Relaxed structures from a DFT study of these cases:
- (dimethylamino)trimethylsilane adsorbed on θ-TaN(0001), with a full layer of NH in the places of the next N
- the reaction N-H* + SiMe3(NMe2) → N-SiMe3* + HNMe2 (SiMe3(NMe2) = (dimethylamino)trimethylsilane) on θ-TaN(0001), with a full layer of NH in the places of the next N

They can include metastable forms and reference structures, such as a clean host or a free molecule. Learned potentials proposed many of the starting structures, and made any amorphous part.

A slab (C5H27N49SiTa48), relaxed in r2SCAN+rVV10 with the first 36 atoms held:
130
Lattice="10.1499 0 0 -5.0749 8.79 0 0 0 32.5" pbc="T T F"
Ta 0 0 6
Ta 5.075 0 6
Ta 2.537 1.465 6
Ta 7.612 1.465 6
Ta 0 2.93 6
Ta 5.075 2.93 6
Ta -2.537 4.395 6
Ta 2.537 4.395 6
Ta 0 5.86 6
Ta 5.075 5.86 6
Ta -2.537 7.325 6
Ta 2.537 7.325 6
N 3.383 0 7.44
N 8.458 0 7.44
N 0.846 1.465 7.44
N 5.921 1.465 7.44
N -1.692 2.93 7.44
N 3.383 2.93 7.44
N 0.846 4.395 7.44
N 5.921 4.395 7.44
N -1.692 5.86 7.44
N 3.383 5.86 7.44
N -4.229 7.325 7.44
N 0.846 7.325 7.44
Ta 0 0 8.88
Ta 5.075 0 8.88
Ta 2.537 1.465 8.88
Ta 7.612 1.465 8.88
Ta 0 2.93 8.88
Ta 5.075 2.93 8.88
Ta -2.537 4.395 8.88
Ta 2.537 4.395 8.88
Ta 0 5.86 8.88
Ta 5.075 5.86 8.88
Ta -2.537 7.325 8.88
Ta 2.537 7.325 8.88
N 3.383 0 10.314
N 8.458 0 10.313
N 0.845 1.465 10.313
N 5.921 1.465 10.313
N -1.692 2.93 10.313
N 3.383 2.93 10.313
N 0.846 4.395 10.313
N 5.921 4.395 10.313
N -1.692 5.86 10.313
N 3.383 5.86 10.314
N -4.229 7.325 10.314
N 0.846 7.325 10.313
Ta 0 0 11.77
Ta 5.075 0 11.769
Ta 2.536 1.465 11.769
Ta 7.612 1.465 11.769
Ta 0 2.93 11.77
Ta 5.075 2.93 11.769
Ta -2.537 4.396 11.769
Ta 2.537 4.395 11.77
Ta 0 5.86 11.769
Ta 5.076 5.861 11.77
Ta -2.537 7.325 11.771
Ta 2.538 7.325 11.77
N 3.382 0 13.174
N 8.457 -0.001 13.175
N 0.844 1.465 13.174
N 5.92 1.466 13.172
N -1.693 2.931 13.174
N 3.383 2.93 13.172
N 0.845 4.394 13.174
N 5.921 4.395 13.173
N -1.691 5.861 13.175
N 3.385 5.86 13.174
N -4.227 7.326 13.176
N 0.847 7.326 13.173
Ta 5.075 0.001 14.632
Ta 10.147 0.001 14.637
Ta 2.534 1.466 14.635
Ta 7.612 1.463 14.637
Ta -0.003 2.929 14.641
Ta 5.073 2.929 14.634
Ta -2.537 4.399 14.637
Ta 2.538 4.395 14.638
Ta 0.002 5.862 14.632
Ta 5.079 5.861 14.637
Ta -2.536 7.323 14.647
Ta 2.54 7.323 14.64
N 3.386 0.007 15.868
N 8.457 0 15.873
N 0.847 1.462 15.872
N 5.919 1.466 15.87
N 3.383 2.929 15.87
N 8.452 2.931 15.871
N 0.845 4.395 15.865
N 5.917 4.388 15.866
N -1.685 5.858 15.867
N 3.386 5.859 15.872
N 0.845 7.329 15.867
N 5.918 7.327 15.874
H 3.407 0.034 16.878
H 8.456 0.001 16.885
H 0.859 1.439 16.884
H 5.914 1.465 16.882
H 3.383 2.927 16.882
H 8.416 2.933 16.881
H 0.841 4.402 16.875
H 5.909 4.36 16.876
H -1.601 5.803 16.879
H 3.411 5.859 16.884
H 5.902 7.337 16.886
H 0.819 7.359 16.877
H -0.053 3.033 18.161
H 1.559 5.862 18.178
H 6.73 5.502 18.432
H -2.245 7.52 18.42
H 7.464 4.01 19.026
H -0.579 7.622 18.996
N -1.443 5.706 19.085
C -2.752 5.086 19.196
C -1.547 7.152 19.182
C -0.046 3.124 19.25
C 1.488 5.784 19.266
H -0.892 2.554 19.643
H 0.864 2.642 19.618
H 2.361 5.223 19.615
H 1.566 6.791 19.683
Si -0.072 4.908 19.808
H 6.924 5.254 20.178
H -1.915 7.493 20.163
C -0.163 4.95 21.681
H -1.057 4.439 22.048
H 0.703 4.459 22.134
H -0.192 5.976 22.057

A slab (C5H27N49SiTa48), relaxed in r2SCAN+rVV10 with the first 36 atoms held:
130
Lattice="10.1499 0 0 -5.0749 8.79 0 0 0 32.5" pbc="T T F"
Ta 0 0 6
Ta 5.075 0 6
Ta 2.537 1.465 6
Ta 7.612 1.465 6
Ta 0 2.93 6
Ta 5.075 2.93 6
Ta -2.537 4.395 6
Ta 2.537 4.395 6
Ta 0 5.86 6
Ta 5.075 5.86 6
Ta -2.537 7.325 6
Ta 2.537 7.325 6
N 3.383 0 7.44
N 8.458 0 7.44
N 0.846 1.465 7.44
N 5.921 1.465 7.44
N -1.692 2.93 7.44
N 3.383 2.93 7.44
N 0.846 4.395 7.44
N 5.921 4.395 7.44
N -1.692 5.86 7.44
N 3.383 5.86 7.44
N -4.229 7.325 7.44
N 0.846 7.325 7.44
Ta 0 0 8.88
Ta 5.075 0 8.88
Ta 2.537 1.465 8.88
Ta 7.612 1.465 8.88
Ta 0 2.93 8.88
Ta 5.075 2.93 8.88
Ta -2.537 4.395 8.88
Ta 2.537 4.395 8.88
Ta 0 5.86 8.88
Ta 5.075 5.86 8.88
Ta -2.537 7.325 8.88
Ta 2.537 7.325 8.88
N 3.383 0 10.314
N 8.458 0 10.314
N 0.846 1.465 10.314
N 5.921 1.465 10.314
N -1.692 2.93 10.314
N 3.383 2.929 10.312
N 0.844 4.395 10.314
N 5.921 4.395 10.313
N -1.691 5.86 10.313
N 3.384 5.861 10.313
N -4.229 7.325 10.313
N 0.846 7.325 10.314
Ta -0.001 0 11.77
Ta 5.076 -0.001 11.771
Ta 2.537 1.465 11.769
Ta 7.612 1.464 11.77
Ta -0.001 2.93 11.77
Ta 5.075 2.93 11.77
Ta -2.537 4.395 11.77
Ta 2.537 4.396 11.767
Ta 0 5.861 11.772
Ta 5.076 5.861 11.769
Ta -2.536 7.325 11.771
Ta 2.538 7.325 11.771
N 3.384 0.001 13.175
N 8.458 0 13.175
N 0.846 1.466 13.174
N 5.918 1.466 13.175
N -1.692 2.929 13.174
N 3.384 2.929 13.17
N 0.845 4.396 13.172
N 5.92 4.396 13.174
N -1.692 5.86 13.176
N 3.384 5.86 13.173
N -4.228 7.326 13.174
N 0.847 7.324 13.179
Ta 0.001 0.001 14.636
Ta 2.537 1.465 14.638
Ta 7.609 1.464 14.636
Ta -0.003 2.932 14.639
Ta 5.075 2.931 14.638
Ta -2.538 4.394 14.636
Ta 2.537 4.396 14.62
Ta 0 5.858 14.647
Ta 5.076 5.864 14.639
Ta -2.534 7.327 14.637
Ta 2.54 7.324 14.647
Ta 0.001 8.789 14.639
N 3.384 0.002 15.872
N 8.461 0.009 15.87
N 0.846 1.467 15.872
N 5.92 1.466 15.872
N 3.38 2.935 15.86
N 8.456 2.928 15.87
N 0.855 4.388 15.866
N 5.919 4.396 15.872
N 3.385 5.849 15.865
N -1.7 5.861 15.871
N -4.226 7.326 15.87
N 0.846 7.326 15.877
H 3.38 0.002 16.884
H 8.479 0.054 16.88
H 0.839 1.464 16.884
H 5.92 1.469 16.885
H -1.692 2.932 16.882
H 3.354 2.978 16.869
H 0.971 4.362 16.871
H 5.922 4.401 16.884
H 3.347 5.733 16.87
H -1.748 5.867 16.881
H 5.917 7.327 16.882
H 0.828 7.355 16.888
H -0.097 5.688 18.075
H 2.762 7.328 18.071
H 2.294 2.41 18.588
H 4.375 3.593 18.592
H 0.805 3.218 19.076
N 2.52 4.433 19.117
H 4.441 5.288 19.071
C -0.05 5.845 19.155
C 2.614 7.364 19.154
C 1.873 3.143 19.289
C 3.96 4.332 19.288
H -0.514 6.812 19.37
H 2.024 8.258 19.378
H -0.66 5.079 19.64
H 3.589 7.493 19.629
Si 1.717 5.843 19.762
H 1.994 2.731 20.304
H 4.254 4.023 20.305
C 1.718 5.84 21.638
H 1.212 4.956 22.036
H 2.735 5.848 22.037
H 1.203 6.719 22.037

A slab (C5H27N49SiTa48), relaxed in r2SCAN+rVV10 with the first 36 atoms held:
130
Lattice="10.1499 0 0 -5.0749 8.79 0 0 0 32.5" pbc="T T F"
Ta 0 0 6
Ta 5.075 0 6
Ta 2.537 1.465 6
Ta 7.612 1.465 6
Ta 0 2.93 6
Ta 5.075 2.93 6
Ta -2.537 4.395 6
Ta 2.537 4.395 6
Ta 0 5.86 6
Ta 5.075 5.86 6
Ta -2.537 7.325 6
Ta 2.537 7.325 6
N 3.383 0 7.44
N 8.458 0 7.44
N 0.846 1.465 7.44
N 5.921 1.465 7.44
N -1.692 2.93 7.44
N 3.383 2.93 7.44
N 0.846 4.395 7.44
N 5.921 4.395 7.44
N -1.692 5.86 7.44
N 3.383 5.86 7.44
N -4.229 7.325 7.44
N 0.846 7.325 7.44
Ta 0 0 8.88
Ta 5.075 0 8.88
Ta 2.537 1.465 8.88
Ta 7.612 1.465 8.88
Ta 0 2.93 8.88
Ta 5.075 2.93 8.88
Ta -2.537 4.395 8.88
Ta 2.537 4.395 8.88
Ta 0 5.86 8.88
Ta 5.075 5.86 8.88
Ta -2.537 7.325 8.88
Ta 2.537 7.325 8.88
N 3.383 0 10.314
N 8.459 0.001 10.312
N 0.846 1.465 10.313
N 5.921 1.465 10.313
N -1.691 2.93 10.313
N 3.383 2.929 10.313
N 0.846 4.395 10.314
N 5.921 4.395 10.313
N -1.692 5.86 10.313
N 3.384 5.859 10.313
N -4.229 7.325 10.314
N 0.845 7.325 10.312
Ta 0 0 11.771
Ta 5.075 0 11.769
Ta 2.537 1.465 11.77
Ta 7.613 1.466 11.769
Ta 0 2.93 11.77
Ta 5.075 2.931 11.77
Ta -2.537 4.396 11.77
Ta 2.538 4.394 11.77
Ta 0 5.86 11.769
Ta 5.076 5.86 11.771
Ta -2.538 7.325 11.771
Ta 2.538 7.325 11.766
N 3.384 0 13.174
N 8.458 0.001 13.173
N 0.845 1.464 13.175
N 5.921 1.465 13.174
N -1.692 2.93 13.174
N 3.384 2.929 13.173
N 0.847 4.396 13.174
N 5.921 4.396 13.176
N -1.692 5.861 13.174
N 3.384 5.858 13.172
N -4.23 7.326 13.179
N 0.846 7.325 13.17
Ta 5.076 0 14.638
Ta 10.147 0.002 14.646
Ta 2.537 1.462 14.636
Ta 7.614 1.467 14.638
Ta -0.001 2.931 14.636
Ta 5.074 2.93 14.636
Ta -2.537 4.397 14.637
Ta 2.54 4.392 14.639
Ta 0 5.86 14.638
Ta 5.075 5.86 14.646
Ta -2.538 7.325 14.638
Ta 2.54 7.324 14.619
N 3.384 0.001 15.871
N 0.851 1.471 15.872
N 5.922 1.464 15.871
N -1.693 2.933 15.87
N 3.383 2.927 15.87
N 0.847 4.395 15.871
N 5.926 4.388 15.871
N -1.69 5.861 15.871
N 3.373 5.864 15.865
N -4.228 7.325 15.877
N 0.852 7.325 15.859
N 3.373 8.786 15.865
H 3.386 0.004 16.883
H 0.877 1.505 16.882
H 5.922 1.472 16.883
H 3.387 2.929 16.882
H 8.459 2.925 16.882
H 0.849 4.388 16.883
H 5.949 4.351 16.882
H -1.692 5.857 16.884
H 3.295 5.944 16.871
H -4.193 7.326 16.888
H 0.914 7.328 16.867
H 3.293 8.703 16.871
H 10.046 0.142 18.096
H 4.971 5.712 18.09
H 0.865 6.132 18.549
H 0.88 8.543 18.545
H 7.387 0.633 19.079
H 2.283 5.237 19.093
N 2.503 7.329 19.113
C 10.091 0.054 19.184
C 5 5.785 19.18
C 1.689 6.135 19.275
C 1.706 8.535 19.268
H 6.05 5.827 19.483
H -4.079 8.78 19.469
H -0.455 0.975 19.619
H 4.581 4.866 19.597
Si 4.117 7.319 19.779
H 1.24 6.054 20.279
H 1.26 8.629 20.273
C 4.087 7.316 21.655
H 3.563 6.439 22.045
H 3.585 8.203 22.048
H 5.099 7.302 22.068

A slab (C5H27N49SiTa48), relaxed in r2SCAN+rVV10 with the first 36 atoms held:
130
Lattice="10.1499 0 0 -5.0749 8.79 0 0 0 32.5" pbc="T T F"
Ta 0 0 6
Ta 5.075 0 6
Ta 2.537 1.465 6
Ta 7.612 1.465 6
Ta 0 2.93 6
Ta 5.075 2.93 6
Ta -2.537 4.395 6
Ta 2.537 4.395 6
Ta 0 5.86 6
Ta 5.075 5.86 6
Ta -2.537 7.325 6
Ta 2.537 7.325 6
N 3.383 0 7.44
N 8.458 0 7.44
N 0.846 1.465 7.44
N 5.921 1.465 7.44
N -1.692 2.93 7.44
N 3.383 2.93 7.44
N 0.846 4.395 7.44
N 5.921 4.395 7.44
N -1.692 5.86 7.44
N 3.383 5.86 7.44
N -4.229 7.325 7.44
N 0.846 7.325 7.44
Ta 0 0 8.88
Ta 5.075 0 8.88
Ta 2.537 1.465 8.88
Ta 7.612 1.465 8.88
Ta 0 2.93 8.88
Ta 5.075 2.93 8.88
Ta -2.537 4.395 8.88
Ta 2.537 4.395 8.88
Ta 0 5.86 8.88
Ta 5.075 5.86 8.88
Ta -2.537 7.325 8.88
Ta 2.537 7.325 8.88
N 3.383 0 10.313
N 8.458 0 10.314
N 0.846 1.465 10.313
N 5.921 1.465 10.313
N -1.692 2.93 10.314
N 3.383 2.93 10.313
N 0.846 4.395 10.313
N 5.92 4.395 10.313
N -1.691 5.86 10.314
N 3.383 5.86 10.313
N -4.229 7.325 10.314
N 0.846 7.325 10.314
Ta -0.001 0.001 11.77
Ta 5.075 -0.001 11.769
Ta 2.537 1.465 11.768
Ta 7.612 1.465 11.771
Ta -0.001 2.93 11.77
Ta 5.075 2.93 11.768
Ta -2.538 4.396 11.77
Ta 2.538 4.396 11.77
Ta 0 5.86 11.771
Ta 5.075 5.861 11.771
Ta -2.537 7.325 11.77
Ta 2.538 7.325 11.771
N 3.384 -0.001 13.172
N 8.457 0.001 13.176
N 0.846 1.466 13.173
N 5.922 1.465 13.174
N -1.693 2.932 13.175
N 3.383 2.931 13.171
N 0.846 4.394 13.175
N 5.92 4.396 13.173
N -1.69 5.861 13.175
N 3.385 5.86 13.175
N -4.229 7.327 13.176
N 0.846 7.324 13.175
Ta -0.001 0.003 14.637
Ta 2.54 1.465 14.632
Ta 7.614 1.468 14.645
Ta -0.004 2.929 14.637
Ta 5.075 2.93 14.631
Ta 2.539 4.397 14.637
Ta 7.611 4.396 14.634
Ta 0.002 5.859 14.641
Ta 5.076 5.863 14.641
Ta -2.538 7.326 14.638
Ta 2.538 7.323 14.637
Ta 0 8.788 14.635
N 3.384 0.002 15.869
N 0.854 1.466 15.865
N 5.914 1.465 15.867
N -1.692 2.935 15.868
N 3.383 2.928 15.867
N 0.848 4.39 15.871
N 5.917 4.392 15.868
N -1.691 5.86 15.868
N 3.384 5.859 15.872
N -4.23 7.329 15.873
N 0.848 7.328 15.872
N 3.382 8.787 15.873
H 3.38 0.004 16.881
H 0.88 1.474 16.875
H 5.885 1.472 16.878
H 3.386 2.919 16.879
H -1.692 3.024 16.881
H 0.862 4.357 16.882
H 5.904 4.352 16.878
H -1.691 5.856 16.877
H 3.379 5.858 16.885
H 0.859 7.346 16.884
H 5.906 7.344 16.885
H 3.383 8.767 16.885
H -0.068 5.723 18.22
H 6.846 5.702 18.198
H -0.53 1.522 18.443
H 7.291 1.524 18.455
H 0.399 2.928 18.97
H 6.369 2.918 19.027
N -1.69 3.142 19.086
C -0.489 2.33 19.185
C 7.266 2.322 19.207
C -3.217 5.649 19.287
C -0.149 5.638 19.307
H 0.762 5.166 19.68
H 6.015 5.204 19.68
H -3.171 6.674 19.666
H -0.174 6.652 19.718
Si -1.689 4.72 19.83
H 7.172 1.843 20.196
H -0.363 1.864 20.176
C -1.703 4.591 21.702
H -0.822 4.061 22.073
H 7.564 4.053 22.058
H -1.711 5.579 22.169

A slab (C5H27N49SiTa48), relaxed in r2SCAN+rVV10 with the first 36 atoms held:
130
Lattice="10.1499 0 0 -5.0749 8.79 0 0 0 32.5" pbc="T T F"
Ta 0 0 6
Ta 5.075 0 6
Ta 2.537 1.465 6
Ta 7.612 1.465 6
Ta 0 2.93 6
Ta 5.075 2.93 6
Ta -2.537 4.395 6
Ta 2.537 4.395 6
Ta 0 5.86 6
Ta 5.075 5.86 6
Ta -2.537 7.325 6
Ta 2.537 7.325 6
N 3.383 0 7.44
N 8.458 0 7.44
N 0.846 1.465 7.44
N 5.921 1.465 7.44
N -1.692 2.93 7.44
N 3.383 2.93 7.44
N 0.846 4.395 7.44
N 5.921 4.395 7.44
N -1.692 5.86 7.44
N 3.383 5.86 7.44
N -4.229 7.325 7.44
N 0.846 7.325 7.44
Ta 0 0 8.88
Ta 5.075 0 8.88
Ta 2.537 1.465 8.88
Ta 7.612 1.465 8.88
Ta 0 2.93 8.88
Ta 5.075 2.93 8.88
Ta -2.537 4.395 8.88
Ta 2.537 4.395 8.88
Ta 0 5.86 8.88
Ta 5.075 5.86 8.88
Ta -2.537 7.325 8.88
Ta 2.537 7.325 8.88
N 3.383 0 10.314
N 8.458 0 10.313
N 0.845 1.465 10.313
N 5.921 1.465 10.313
N -1.691 2.93 10.314
N 3.383 2.93 10.313
N 0.846 4.395 10.314
N 5.922 4.396 10.313
N -1.692 5.86 10.313
N 3.383 5.859 10.314
N -4.229 7.325 10.313
N 0.846 7.325 10.313
Ta 0 0 11.77
Ta 5.076 0 11.768
Ta 2.536 1.465 11.77
Ta 7.613 1.465 11.77
Ta 0 2.93 11.77
Ta 5.075 2.93 11.768
Ta -2.537 4.396 11.77
Ta 2.537 4.394 11.771
Ta 0 5.86 11.769
Ta 5.075 5.86 11.769
Ta -2.538 7.326 11.771
Ta 2.538 7.324 11.77
N 3.384 0.002 13.174
N 8.458 -0.001 13.175
N 0.844 1.465 13.175
N 5.921 1.465 13.171
N -1.691 2.93 13.175
N 3.385 2.928 13.174
N 0.846 4.396 13.175
N 5.922 4.396 13.172
N -1.694 5.863 13.175
N 3.382 5.856 13.175
N -4.228 7.325 13.175
N 0.847 7.325 13.172
Ta 2.532 1.465 14.637
Ta 7.613 1.465 14.639
Ta -0.001 2.933 14.638
Ta 5.078 2.934 14.629
Ta -2.536 4.397 14.639
Ta 2.538 4.389 14.646
Ta -0.002 5.862 14.633
Ta 5.074 5.86 14.633
Ta -2.537 7.33 14.646
Ta 2.539 7.322 14.639
Ta 0.004 8.788 14.63
Ta 5.073 8.788 14.637
N 3.394 0.009 15.869
N 0.84 1.464 15.87
N 5.915 1.465 15.861
N 3.394 2.921 15.868
N 8.456 2.931 15.873
N 0.84 4.401 15.87
N 5.922 4.396 15.867
N -1.69 5.861 15.874
N 3.385 5.858 15.873
N 0.846 7.323 15.867
N 5.915 7.319 15.87
N 3.382 8.789 15.873
H 3.469 0.083 16.875
H 0.812 1.458 16.88
H 5.864 1.465 16.87
H 3.471 2.845 16.875
H -1.693 2.931 16.885
H 0.81 4.441 16.88
H 5.91 4.396 16.879
H -1.692 5.861 16.886
H 3.385 5.856 16.886
H 0.835 7.323 16.878
H 5.887 7.282 16.88
H 3.382 8.787 16.886
H 1.762 3.069 18.071
H -3.289 8.631 18.105
H 5.833 0.247 18.548
H 5.856 2.659 18.56
N 4.219 1.465 19.128
H 4.445 3.556 19.118
H -0.674 8.161 19.085
C 1.724 3.008 19.162
C -3.364 8.738 19.19
C 5.011 0.256 19.275
C 5.038 2.655 19.29
H 0.649 0.018 19.444
H 0.671 2.974 19.457
H 2.142 3.932 19.57
H -2.982 7.824 19.651
Si 2.601 1.48 19.782
H 5.461 0.155 20.277
H 5.493 2.73 20.292
C 2.613 1.499 21.658
H 3.125 2.384 22.044
H 3.12 0.62 22.063
H 1.597 1.507 22.061

A slab (C5H27N49SiTa48), relaxed in r2SCAN+rVV10 with the first 36 atoms held:
130
Lattice="10.1499 0 0 -5.0749 8.79 0 0 0 32.5" pbc="T T F"
Ta 0 0 6
Ta 5.075 0 6
Ta 2.537 1.465 6
Ta 7.612 1.465 6
Ta 0 2.93 6
Ta 5.075 2.93 6
Ta -2.537 4.395 6
Ta 2.537 4.395 6
Ta 0 5.86 6
Ta 5.075 5.86 6
Ta -2.537 7.325 6
Ta 2.537 7.325 6
N 3.383 0 7.44
N 8.458 0 7.44
N 0.846 1.465 7.44
N 5.921 1.465 7.44
N -1.692 2.93 7.44
N 3.383 2.93 7.44
N 0.846 4.395 7.44
N 5.921 4.395 7.44
N -1.692 5.86 7.44
N 3.383 5.86 7.44
N -4.229 7.325 7.44
N 0.846 7.325 7.44
Ta 0 0 8.88
Ta 5.075 0 8.88
Ta 2.537 1.465 8.88
Ta 7.612 1.465 8.88
Ta 0 2.93 8.88
Ta 5.075 2.93 8.88
Ta -2.537 4.395 8.88
Ta 2.537 4.395 8.88
Ta 0 5.86 8.88
Ta 5.075 5.86 8.88
Ta -2.537 7.325 8.88
Ta 2.537 7.325 8.88
N 3.383 0.001 10.313
N 8.458 0 10.313
N 0.846 1.465 10.314
N 5.921 1.465 10.313
N -1.692 2.93 10.313
N 3.383 2.93 10.314
N 0.846 4.395 10.314
N 5.921 4.395 10.313
N -1.691 5.86 10.313
N 3.383 5.86 10.313
N -4.229 7.325 10.313
N 0.846 7.325 10.313
Ta 0 0 11.77
Ta 5.075 0 11.769
Ta 2.537 1.465 11.77
Ta 7.613 1.465 11.769
Ta 0 2.931 11.77
Ta 5.075 2.93 11.77
Ta -2.537 4.395 11.77
Ta 2.537 4.395 11.77
Ta 0 5.86 11.771
Ta 5.075 5.86 11.77
Ta -2.537 7.325 11.769
Ta 2.538 7.324 11.77
N 3.384 0.001 13.173
N 8.459 -0.001 13.173
N 0.845 1.466 13.175
N 5.921 1.465 13.172
N -1.692 2.93 13.173
N 3.383 2.929 13.174
N 0.845 4.397 13.176
N 5.922 4.394 13.175
N -1.692 5.862 13.175
N 3.385 5.859 13.175
N -4.229 7.325 13.174
N 0.846 7.324 13.174
Ta 0 0.001 14.638
Ta 5.076 0 14.633
Ta 2.535 1.466 14.641
Ta 7.612 1.462 14.635
Ta -0.001 2.933 14.638
Ta 5.074 2.93 14.637
Ta -2.534 4.397 14.637
Ta 2.539 4.394 14.637
Ta -0.002 5.86 14.646
Ta 5.076 5.857 14.641
Ta -2.537 7.328 14.632
Ta 2.54 7.324 14.636
N 3.387 0.002 15.867
N 8.458 0 15.871
N 0.843 1.467 15.872
N 5.922 1.464 15.869
N 3.384 2.93 15.873
N 8.454 2.923 15.866
N 0.849 4.394 15.874
N 5.925 4.39 15.871
N -1.697 5.864 15.867
N 3.38 5.86 15.871
N -4.229 7.324 15.865
N 0.849 7.331 15.869
H 8.459 0 16.883
H 0.832 1.487 16.884
H 5.921 1.46 16.881
H 3.387 2.933 16.885
H 8.434 2.904 16.876
H 0.865 4.383 16.886
H 5.947 4.357 16.881
H -1.79 5.911 16.878
H 3.354 5.859 16.883
H -4.222 7.322 16.875
H 0.86 7.359 16.879
H -1.655 8.783 16.878
H 5.175 5.842 18.144
H -3.322 8.68 18.178
H -1.155 4.199 18.44
H -0.009 6.235 18.435
H 7.332 4.079 19.025
H -0.768 7.724 19.006
N -1.982 6.008 19.09
C -1.856 4.565 19.201
C 5.234 5.905 19.234
C -0.683 6.652 19.193
C -3.396 8.576 19.263
H 0.737 0.248 19.575
H 5.163 4.891 19.636
H 4.352 6.45 19.583
H 2.486 0.368 19.715
Si -3.369 6.787 19.804
H -1.478 4.24 20.184
H -0.207 6.506 20.177
C -3.303 6.727 21.678
H -3.289 5.696 22.043
H -2.41 7.226 22.063
H 5.978 7.219 22.124

A slab (C3H20N48SiTa48), relaxed in r2SCAN+rVV10 with the first 36 atoms held:
120
Lattice="10.1499 0 0 -5.0749 8.79 0 0 0 32.5" pbc="T T F"
Ta 0 0 6
Ta 5.075 0 6
Ta 2.537 1.465 6
Ta 7.612 1.465 6
Ta 0 2.93 6
Ta 5.075 2.93 6
Ta -2.537 4.395 6
Ta 2.537 4.395 6
Ta 0 5.86 6
Ta 5.075 5.86 6
Ta -2.537 7.325 6
Ta 2.537 7.325 6
N 3.383 0 7.44
N 8.458 0 7.44
N 0.846 1.465 7.44
N 5.921 1.465 7.44
N -1.692 2.93 7.44
N 3.383 2.93 7.44
N 0.846 4.395 7.44
N 5.921 4.395 7.44
N -1.692 5.86 7.44
N 3.383 5.86 7.44
N -4.229 7.325 7.44
N 0.846 7.325 7.44
Ta 0 0 8.88
Ta 5.075 0 8.88
Ta 2.537 1.465 8.88
Ta 7.612 1.465 8.88
Ta 0 2.93 8.88
Ta 5.075 2.93 8.88
Ta -2.537 4.395 8.88
Ta 2.537 4.395 8.88
Ta 0 5.86 8.88
Ta 5.075 5.86 8.88
Ta -2.537 7.325 8.88
Ta 2.537 7.325 8.88
N 3.382 0.001 10.313
N 0.845 1.466 10.314
N 5.921 1.465 10.311
N -1.69 2.931 10.314
N 3.382 2.931 10.314
N 0.846 4.395 10.317
N 5.922 4.396 10.312
N -1.69 5.86 10.314
N 3.383 5.859 10.314
N -4.229 7.325 10.313
N 0.846 7.323 10.314
N 3.383 8.789 10.312
Ta 5.074 -0.001 11.765
Ta 10.149 0 11.769
Ta 2.534 1.468 11.769
Ta 7.614 1.464 11.765
Ta 0.001 2.932 11.776
Ta 5.075 2.932 11.765
Ta -2.533 4.396 11.769
Ta 2.536 4.394 11.777
Ta 0.001 5.859 11.777
Ta 5.076 5.86 11.769
Ta -2.536 7.326 11.769
Ta 2.537 7.321 11.769
N 3.38 0.006 13.169
N 0.84 1.469 13.178
N 5.92 1.466 13.163
N -1.687 2.929 13.175
N 3.382 2.933 13.175
N 0.846 4.396 13.192
N 5.928 4.397 13.169
N -1.686 5.863 13.179
N 3.383 5.852 13.179
N -4.228 7.325 13.17
N 0.843 7.322 13.175
N 3.38 8.783 13.169
Ta 5.069 0.004 14.621
Ta 2.527 1.473 14.635
Ta 7.612 1.457 14.62
Ta 5.082 2.935 14.62
Ta -2.526 4.399 14.634
Ta 5.082 5.86 14.633
Ta -2.538 7.332 14.634
Ta 2.536 7.311 14.635
Ta 5.07 8.786 14.633
Ta 0.006 2.939 14.664
Ta 2.527 4.395 14.665
Ta 0.005 5.852 14.664
N 3.412 2.917 15.846
N 8.433 2.912 15.846
N 0.843 7.355 15.846
N 3.385 0.007 15.863
N 8.453 0 15.863
N 0.839 1.448 15.876
N 5.92 1.465 15.853
N 5.924 4.391 15.863
N -1.704 5.874 15.876
N 3.402 5.863 15.876
N -4.228 7.325 15.866
N 0.846 4.395 15.993
H 3.481 2.87 16.849
H 8.361 2.873 16.848
H 0.845 7.437 16.849
H 3.4 0.009 16.875
H 8.443 0.01 16.875
H 0.834 1.394 16.885
H 5.919 1.467 16.865
H 5.918 4.378 16.876
H -1.751 5.903 16.885
H 3.452 5.883 16.886
H -4.227 7.324 16.878
Si 0.845 4.395 17.727
H 2.21 2.306 18.268
H -1.649 4.255 18.263
H 1.971 6.624 18.265
H -0.847 2.691 18.509
H 3.168 3.781 18.505
H 0.215 6.713 18.505
C 2.166 3.349 18.589
C -0.723 3.776 18.588
C 1.091 6.063 18.588
H 1.915 3.349 19.654
H -0.601 3.998 19.653
H 1.218 5.847 19.653
